Calculated properties

rev-vdW-DF2 gives NiCo₃Rh₂Ti₂ [Fmmm, orthorhombic] (uniaxially strained by +2.4% along [001]) a calculated band gap of 0.0 eV.